DFT results

BaPbZr2O6 (No. 25), [001] axis strained uniaxially by -1.6% / DFT (PBE) (remark: doubtful) / mh* (harmonic average over directions): 1.633 m_0
Mg2WGeO6 (No. 146) / DFT (PBE) (remark: doubtful) / mh* (harmonic average over directions): 1.641 m_0
Si5Ge3 (P-43m), -2.4% biaxial strain in the (111) plane / revPBE / mh* (harmonic average over directions): 0.187 m_0
Sr2TiHfO6 (No. 87) / r2SCAN meta-GGA (remark: doubtful) / mh* (harmonic average over directions): 1.814 m_0